First-principles data

LDA gives NbTiMoCo in P4mm a density of states within about 0.4 eV of the Fermi level of 0.926 states/eV per atom.